DFT results

Q: What does r2SCAN on PBEsol geometries give for Ru54Ta36N10 as a non-crystalline solid (prepared by the melt-quenching technique) (remark: a learned potential made the glass)?
A: The rough fraction of the site-projected N(EF) on Ru sites is 71 %, the rough fraction of the site-projected N(EF) on Ta sites is 28 % and the rough fraction of the site-projected N(EF) on N sites is 1 %.

Task: estimate the r2SCAN on PBEsol geometries result for randomly placed Zr vacancies in ZrSi2 (Cmcm, No. 63) (defect-to-lattice-site ratio 5.9:100, corresponding to 18% of the zirconium positions).
Answer: approximate percentage of the projected density of states at EF on Zr atoms 58 % and approximate percentage of the projected density of states at EF on Si atoms 42 %

Q: What does r2SCAN on PBEsol geometries give for Ru20Al80 as a non-crystalline solid (prepared by the melt-quenching technique) (remark: a learned potential made the glass)?
A: The rough fraction of the site-projected N(EF) on Ru sites is 71 % and the rough fraction of the site-projected N(EF) on Al sites is 29 %.

Task: estimate the r2SCAN on PBEsol geometries result for randomly placed interstitial O atoms in Ir (Fm-3m) (2.9 per 100 lattice sites).
Answer: approximate percentage of the projected density of states at EF on Ir atoms 100 % and approximate percentage of the projected density of states at EF on O atoms 0.0 %

Task: estimate the r2SCAN on PBEsol geometries result for randomly placed Zr atoms on Al sites in Al3Zr (I4/mmm, No. 139) (D0₂₃-type, 2.9 in every 100 lattice sites, corresponding to 4% of the aluminum sites).
Answer: approximate percentage of the projected density of states at EF on Zr atoms 82 % and approximate percentage of the projected density of states at EF on Al atoms 18 %

Task: estimate the r2SCAN on PBEsol geometries result for randomly placed Cl atoms on N sites in Ta2N (P-3m1, No. 164) (defect-to-lattice-site ratio 3.0:100, corresponding to 9% of the nitrogen positions) (remark: many defects may have changed form on relaxing).
Answer: approximate percentage of the projected density of states at EF on Ta atoms 95 %, approximate percentage of the projected density of states at EF on N atoms 4 % and approximate percentage of the projected density of states at EF on Cl atoms 1 %

Q: What does r2SCAN on PBEsol geometries give for randomly placed Pd atoms on Al sites in PdAl (P213, No. 198) (defect-to-lattice-site ratio 6.2:100, corresponding to 12% of the aluminum positions)?
A: The approximate percentage of the projected density of states at EF on Al atoms is 12 % and the approximate percentage of the projected density of states at EF on Pd atoms is 88 %.

Q: What does r2SCAN on PBEsol geometries give for randomly placed P atoms on Si sites in NiSi (Pnma, No. 62) (defect-to-lattice-site ratio 12.0:100, corresponding to 24% of the silicon positions)?
A: The approximate percentage of the projected density of states at EF on Ni atoms is 79 %, the approximate percentage of the projected density of states at EF on Si atoms is 13 % and the approximate percentage of the projected density of states at EF on P atoms is 7 %.

Q: What does r2SCAN on PBEsol geometries give for randomly placed Mo atoms on Al sites in Mo3Al (Pm-3n, No. 223) (defect-to-lattice-site ratio 3.1:100, corresponding to 12% of the aluminum positions)?
A: The approximate percentage of the projected density of states at EF on Al atoms is 1 % and the approximate percentage of the projected density of states at EF on Mo atoms is 99 %.

Task: estimate the r2SCAN on PBEsol geometries result for randomly placed Si atoms on Mo sites in Mo3Si (Pm-3n) (6.2 per 100 lattice sites, or 8% of the Mo sites).
Answer: approximate percentage of the projected density of states at EF on Si atoms 4 % and approximate percentage of the projected density of states at EF on Mo atoms 96 %

Q: What does r2SCAN on PBEsol geometries give for randomly placed Al atoms on Ir sites in Al3Ir (P63/mmc, No. 194) (defect-to-lattice-site ratio 6.2:100, corresponding to 25% of the iridium positions) (remark: the perfect host distorts too; the lattice partly rebuilt itself on relaxing; a cell changed shape, which a film might not allow)?
A: The approximate percentage of the projected density of states at EF on Al atoms is 46 % and the approximate percentage of the projected density of states at EF on Ir atoms is 54 %.

Q: What does r2SCAN on PBEsol geometries give for randomly placed P atoms on Al sites in Al (Fm-3m, No. 225) (concentration of 2.9 per 100 host sites)?
A: The approximate percentage of the projected density of states at EF on Al atoms is 95 % and the approximate percentage of the projected density of states at EF on P atoms is 5 %.